CrNb intermetallic (space group Pm-3m, No. 221), cell parameters taken from TiNb | MS2 | net magnetization 0.43 μ_B/atom
ZrCo2Sn (space group I4/mmm) | DFT (LDA) | net magnetization 0.39 μ_B/atom; vs lab value: ZrCo2Sn (Heusler, Fm-3m): saturation moment per atom 0.453 μB
ScMnGe (scandium manganese germanide) (space group P-62m, No. 189) | TPSS | net magnetization 0.96 μ_B/atom
BaCrF6 (barium chromium fluoride) (space group R-3m, No. 166), biaxial ε∥ = -0.5%, (0001) plane | r2SCAN+rVV10 | net magnetization 0.25 μ_B/atom
Ni4Cu3 intermetallic (space group R3, No. 146), cell parameters taken from Pt4Cu3 | vdW-DF-cx | net magnetization 0.25 μ_B/atom
Mg2CoPtCu4 intermetallic (space group I4/mmm, No. 139) | WC (remark: not the ground state) | net magnetization 0.12 μ_B/atom
MnFe2ZnN (manganese iron zinc nitride) (space group P4/mmm, No. 123), biaxial ε∥ = -1%, (110) plane | PBEsol+SOC | net magnetization 1.06 μ_B/atom
Co3PtN (cobalt platinum nitride) (space group Pm-3m, No. 221), biaxial ε∥ = -2%, (001) plane | r2SCAN+rVV10 | net magnetization 1.10 μ_B/atom
CeNiAs (cerium nickel arsenide) (space group P63/mmc, No. 194) | OFR2 | net magnetization 0.31 μ_B/atom
Ti4Co3Cu intermetallic (space group Pmmm, No. 47) | PBEsol+SOC (remark: doubtful: the result may owe much to the strain of another method's geometry) | net magnetization 0.18 μ_B/atom
VSe2 (space group R3m), at 3 GPa | DFT (LDA) | net magnetization 0.11 μ_B/atom
YTiCu2 (space group P4/mmm), on the lattice of YTiRu2 | DFT (LDA) | net magnetization 0.00 μ_B/atom
TaVMn4Ga2 intermetallic (space group I4/mmm, No. 139) | PBEsol+SOC (remark: doubtful) | net magnetization 0.59 μ_B/atom
La2Mn2O3Te2 (space group I4/mmm, No. 139), biaxial ε∥ = -2.4%, (100) plane | LDA+U | net magnetization 0.00 μ_B/atom
KGdTe2 (space group R-3m) | LDA+U | net magnetization 1.75 μ_B/atom
LaCoSi (lanthanum cobalt silicide) (space group P4/nmm, No. 129) | SOGGA | net magnetization 0.10 μ_B/atom
CaVZnF6 (calcium vanadium zinc fluoride) (space group P312, No. 149), biaxial ε∥ = +2.4%, (0001) plane | DFT-r2SCAN | net magnetization 0.33 μ_B/atom
VFe2 intermetallic (space group I4/mmm, No. 139) | DFT-r2SCAN (remark: doubtful) | net magnetization 1.13 μ_B/atom
Co6ZnGaGe4 (cobalt zinc gallium germanide) (space group P6/mmm, No. 191) | DFT-HSE06 (remark: doubtful: the cells may be in different spin or electronic states, so their differences needn't come from the stated change) | net magnetization 0.28 μ_B/atom
hexagonal Mn3Sn | rev-vdW-DF2 | net magnetization 2.40 μ_B/atom
MnTe2 (space group P63/mmc) | SCAN (remark: not the ground state) | net magnetization 1.04 μ_B/atom
L12-ordered CoPd3 | DFT-HSE06 | net magnetization 0.84 μ_B/atom; vs lab value: CoPd3 (phase not stated): saturation moment per atom 0.84 μB
Mg2YFe2 intermetallic (space group I4/mmm, No. 139) | optB88-vdW | net magnetization 0.63 μ_B/atom
Cs2KMoBrF5 (space group I4mm, No. 107), biaxial ε∥ = -1.5%, (001) plane | DFT (LDA) | net magnetization 0.30 μ_B/atom